First-principles data

formula	case	theory	remark	min. nonbonded d(Br···Mg), Br in adsorbate, Mg in surface [Å]	largest Br-H bond length change, adsorbed minus free molecule [Å]
HBr adsorbed on bare MgO(100)	coverage 0.71 per nm², intact	r2SCAN+rVV10	at best metastable, as a reacted form is lower in r2SCAN+rVV10	3.56	0.015